## NiTi2Te4 [P-3m1]
r²SCAN+rVV10 results
net moment: 0.00 μB per atom

## IrTaNbO7 [P21/c]
r²SCAN+rVV10 results
net moment: 0.00 μB per atom

## Cr$_{2}$S$_{5}$Sn$_{2}$ [P2/c, monoclinic]
r²SCAN+rVV10 results
net moment: 0.00 μB per atom

## Ba$_{5}$TbTe$_{3}$ [I4/mmm, tetragonal]
DFT (r2SCAN) results
remark: 4f moments left out; the magnetic order is undecided
net moment: 0.01 μB per atom

## GeO$_{3}$Y [P4$_{1}$2$_{1}$2, tetragonal]
DFT (r2SCAN) results
net moment: 0.00 μB per atom

## HfMnSc$_{2}$Se$_{6}$ [P-31c, trigonal]
r²SCAN+rVV10 results
net moment: 0.00 μB per atom

## Al$_{3}$F$_{17}$Sn$_{2}$ [C2/c, monoclinic]
DFT (r2SCAN) results
net moment: 0.00 μB per atom

## Si$_{2}$W$_{5}$ [I4/mmm, tetragonal]
DFT (r2SCAN) results
net moment: 0.00 μB per atom

## Co$_{2}$FeRuS$_{5}$ [C2/m, monoclinic]
r²SCAN+rVV10 results
net moment: 0.00 μB per atom

## face-centered cubic Ir
DFT (r2SCAN) results
net moment: 0.00 μB per atom

## CaFeN [P4$_{2}$/mmc, tetragonal]
DFT (PBEsol) results
net moment: 0.00 μB per atom

## BaGe$_{2}$O$_{4}$ [P2$_{1}$/c, monoclinic]
DFT (r2SCAN) results
net moment: 0.00 μB per atom